Q: What does PET-OMat-S (machine-learned potential) give for HfV in Pm-3m, cubic?
A: The shear modulus (Hill average) is 28.27 GPa, the Young's modulus (Hill average) is 77.68 GPa, the energy of mixing from V and Hf in the Im-3m structure is 89.45 meV/atom, the Poisson's ratio (Hill average) is 0.374, the longitudinal speed of sound in a polycrystal is 3.680 km/s and the transverse speed of sound in a polycrystal is 1.651 km/s.

Task: estimate the PET-OMat-S (machine-learned potential) result for Y2NiSi2 in C2/m, monoclinic.
Answer: shear modulus (Hill average) 59.70 GPa, Young's modulus (Hill average) 148.5 GPa, Poisson's ratio (Hill average) 0.244, longitudinal speed of sound in a polycrystal 5.864 km/s, transverse speed of sound in a polycrystal 3.414 km/s and elastic Debye temperature 422.8 K